First-principles data

* BaSrIrO4 (I4mm), -2.4% biaxial strain in the (001) plane: MACE-MPA-0 (machine-learned potential) V/N 15 Å³/atom